Calculated properties

Within HSE, BeZn$_{4}$S$_{4}$Te in R3m (under uniaxial strain of -1.2% in the [11-20] direction) (remark: without LO-TO splitting) is found to have a top zone-centre optical mode of 601 1/cm.
Within LDA, InHCl in I4/mmm (remark: doubtful: it relaxed to a cell whose proportions differ from the given one's by over 8%; without LO-TO splitting) is found to have a top zone-centre optical mode of 3982 1/cm.
ZrFeIrIn intermetallic in F-43m was studied in HSE (remark: without LO-TO splitting), where its top zone-centre optical mode equals 235 1/cm.
CaGeO$_{2}$S in P4mm was studied in MACE-MPA-0 (machine-learned potential) (remark: without LO-TO splitting), where its top zone-centre optical mode equals 485 1/cm.
the barium gallium hydride BaGa$_{2}$H$_{6}$ in R3m was studied in rVV10 (remark: without LO-TO splitting), where its top zone-centre optical mode equals 1761 1/cm.
Within GGA-PBEsol, the lanthanum cobalt boride LaCo$_{2}$B$_{2}$ in I4/mmm (remark: without LO-TO splitting) is found to have a top zone-centre optical mode of 613 1/cm.
Within GGA-PBEsol, CuAgB2S2Se2 in C2 (+1.6% biaxial strain in the (010) plane) (remark: without LO-TO splitting) is found to have a top zone-centre optical mode of 642 1/cm.
CuAgSn intermetallic in P4/nmm was studied in GGA-PBEsol (remark: without LO-TO splitting), where its top zone-centre optical mode equals 192 1/cm.